{"formula": "baddeleyite-type HfO2", "case": "Mg_Hf, N↑ − N↓ equivalent to 0 μB at q = 0 and 1 μB at q = -1", "xc": "DD-r2SCAN", "remark": "one charge is never the lowest (negative U); the carrier changes its orbital on the way; one vibration describes it poorly; the host also self-traps holes; such barriers missed their lab check, and real ones can be far lower", "E_b,p (classical, CC diagram, q = -1 before capture) [eV]": 0.58}